We ran r2SCAN on CaAg<sub>10</sub>Zn<sub>2</sub> [Fmmm] and found that its unscreened Drude ħω_p is 6.12 eV, its minimum unscreened plasma energy over polarizations is 5.88 eV, its position of the lowest plasmon resonance is 7.67 eV, its −ε<sub>1</sub>/ε<sub>2</sub> at 633 nm is 2.7, its solar absorptance of an opaque sample is 16 % and its visible transmittance T<sub>vis</sub> at a film thickness of 10 nm is 40 %.
When HfVSi [Pnma] is calculated with r2SCAN, the Hf 5d orbital occupancy per atom is 3.2, the Hf 5d-band center vs. E<sub>F</sub> (occupied states) is -2.07 eV, the V 3d orbital occupancy per atom is 4.0, the V 3d-band center vs. E<sub>F</sub> (occupied states) is -1.29 eV, the Si 3p orbital occupancy per atom is 3.1 and the Si 3p-band center vs. E<sub>F</sub> (occupied states) is -3.03 eV.